Within one-shot HSE06 on r2SCAN+rVV10 orbitals and geometries, a free-standing (111) film of 2 cation layers cut from non-polar orthorhombic (Pbcn) Hf0.5Zr0.5O2 (indexed on a 4.9 × 5.7 × 5.2 Å cell, Hf and Zr in alternate planes, bare) (remark: not checked against measurements; it may have no barrier to the lower form; only metastable) is found to have a specific surface energy (mean of both faces) of 1.27 J/m^2.